Simulation summary

formula	space group	case	theory	median free path (heat carriers) [nm]	median speed (heat carriers) [km/s]	median lifetime (heat carriers) [ps]
orthorhombic Mg2(SeO3)F2	Pnma	300 K	r2SCAN	34	3.2	8.7
BaY2F8	C2/m	at 600 K	r2SCAN	3.6	2.5	1.5
beta1-K2ThF6	-	300 K	r2SCAN	7.6	2.4	3.2
orthorhombic ordered BaTe0.25S0.75	Cmmm	600 K	r²SCAN+rVV10	26	1.8	12
rhombohedral Cu3TaTe3Se	R3m	600 K	r²SCAN+rVV10	42	1.7	21
orthorhombic PtSn4	Ccce	300 K	r2SCAN	45	1.6	23
SrRuSbO6	P312	at 300 K	r2SCAN	32	2.7	12
rhombohedral MgV(CO3)2	R-3	600 K	r²SCAN+U	12	3.8	3.0
Cr3B7O13I	F-43c	at 300 K	r²SCAN+U	48	3.8	17
Sr3Cr2Ge3O12	Ia-3d	at 600 K	r²SCAN+U	41	3.5	11
monoclinic In2S5	Cc	300 K	r²SCAN+rVV10	6.8	1.6	4.5
monoclinic La2AgP2O	C2/m	300 K	r2SCAN	32	2.3	11
hexagonal Ba7Br2Cl12	P-6	300 K	r²SCAN+rVV10	5.4	1.6	3.4
orthorhombic Ta2Sb2S7	Imm2	300 K	r²SCAN+rVV10	52	2.1	23
monoclinic AgNiPd2O6	C2/m	600 K	r²SCAN+U	4.6	3.1	1.4
monoclinic Li2Co(SO4)2	P21/c	600 K	r²SCAN+U	6.1	2.9	1.8